At the r2SCAN meta-GGA level, ReAlGe (P4/nmm) shows a volume of 14.4 Å^3/atom.
According to r2SCAN meta-GGA, Ti4SiN3 (P63/mmc) has a relative width of the superconducting gap distribution on the Fermi surface in r2SCAN, with any spin-orbit coupling correction of 43 %, a clean-limit London penetration depth (r2SCAN, with any spin-orbit correction) of 58 nm, a ξ_clean (r²SCAN, incl. spin-orbit coupling correction, if any) of 54 nm, a product λ⟨ω²⟩ of EPC constant and mean square phonon frequency in r2SCAN, with any SOC correction of 1069 meV² and an Allen-Dynes logarithmic average frequency ωln (r2SCAN, any SOC correction included) of 32.0 meV.
According to r2SCAN meta-GGA, Hf2ZnSb3 (P-4m2) has a resistivity ρ at 300 K of 40.1 μΩ·cm.
At the Boltzmann equation in r2SCAN level, Th3PN3 (R3m) (temperature: 300) shows an isotropic average of the lattice thermal conductivity tensor at 300 K (Boltzmann transport, r2SCAN meta-GGA) of 8.69 W/m-K, a r2SCAN BTE phonon thermal conductivity κph in the direction of poorest heat conduction at 300 K of 5.58 W/m-K, a lattice thermal conductivity anisotropy ratio κ_max/κ_min at 300 K (BTE, r2SCAN) of 1.84, a mean relative phonon linewidth at 300 K (BTE, r2SCAN) of 2.05 % and a fraction of the phonon thermal conductivity carried by interband tunneling at 300 K (r2SCAN BTE) of 1.54 %.
According to r2SCAN meta-GGA, Ca2Si3O8 (C2/m) has an ε_elec from r2SCAN of 3.08.
According to HSE06 hybrid DFT, NaSm3Ti2Sb2O14 (P2/c) (remark: 4f levels left out) has a calculated band gap of 4.05 eV.
According to r2SCAN with independent particles and HSE06's gap, ScSbTe (Pnma) (gap: HSE06, wavelength: 589, thickness: 500) has a spread in the absorption edge across light polarizations of 0.11 eV, an abs. coeff. (589 nm) of 44.52 per μm, a maximum theoretical power conversion efficiency (PCE) of a solar absorber layer 500 nm thick of 1.3 % and a high-frequency dielectric constant ε∞ in the independent-particle approximation of 25.31.
At the r2SCAN meta-GGA level, β-HgS (F-43m) shows a ΔHf of -0.21 eV per atom. Experimentally, it has a formation enthalpy of -53.6 kJ/mol (metacinnabar, 298 K).
At the HSE06 hybrid DFT level, Cu2HfSe3 (C2/m) shows a calculated band gap of 1.27 eV.
According to Boltzmann equation in r2SCAN, CaFe2O4-type MgAl2O4 has a fraction of the phonon thermal conductivity carried by interband tunneling at 600 K (r2SCAN BTE) of 30.32 %, a lattice thermal conductivity anisotropy ratio κ_max/κ_min at 600 K (BTE, r2SCAN) of 2.41, a r2SCAN BTE phonon thermal conductivity κph in the direction of poorest heat conduction at 600 K of 3.48 W/m-K, a mean relative phonon linewidth at 600 K (BTE, r2SCAN) of 4.16 % and an isotropic average of the lattice thermal conductivity at 600 K at the r2SCAN level of 5.25 W/m-K.
According to r2SCAN meta-GGA, MgZnPtO4 (Imma) has a calculated smallest direct band-gap energy Eg,dir of 1.36 eV.
At the HSE06, on the structure from r2SCANh level, brownmillerite Sr2In2O5 (Ima2) shows a HSE06 electronic dielectric constant of 3.61.
At the r2SCAN meta-GGA level, Be2PbSiAs4 (I-4) shows a volume of 21.1 Å^3/atom.
At the r2SCAN meta-GGA level, the (210) surface of Sb3O4F (P2/c) shows a surface energy γ of 0.23 J/m².
At the r2SCAN meta-GGA level, the (010) surface of CaPb2UO6 (P21/c) shows a surface energy γ of 0.62 J/m².
At the Ziman's formula (on r2SCAN's electron-phonon coupling, with PBEsol's spin-orbit correction) level, PdAsTe (P213) shows a r2SCAN phonon-limited temperature coefficient of resistivity α at 300 K with any correction for spin-orbit coupling of 0.353 % per K.
At the r2SCAN+rVV10 level, Sn3Te (P4/mmm) shows a net magnetic moment μ of 0.00 μ_B/atom.
At the r2SCAN meta-GGA level, La6WO12 (R-3) shows a maximum directional lattice thermal conductivity at 300 K from the Boltzmann transport equation with r2SCAN of 4.01 W/m-K.
According to r2SCAN+rVV10, Nb4SiTe4 (Pbam) has a volume of 26.3 Å^3/atom.
At the r2SCAN with spin-orbit coupling level, α-As2Te3 (C2/m) shows an E_inv (r2SCAN, negative for inverted bands) of 0.48 eV.
According to HSE06 hybrid DFT, Ca3BiI3 (Pm-3m) has a calculated band gap of 2.05 eV.
According to r2SCAN+rVV10, Ba2BiNbO6 (C2/m) has a mass density of 7.15 g/cm3 and an atomization energy per atom of 5.85 eV per atom.
At the r2SCAN meta-GGA level, Sc4CdZn3 (P4/mmm) shows a net magnetic moment μ of 0.00 μ_B/atom.
According to r2SCAN+rVV10, K5AuI4 (I4/mmm) has a volume of 41.7 Å^3/atom.